double perovskite Cs2NaScBr6: calculated and measured properties

### Lattice constant a
| source | value | notes |
|---|---|---|
| PBEsol | 10.99 Å | calculated |
| experiment | 11.07 Å | elpasolite (cubic K2NaAlF6 type), powder X-ray diffraction |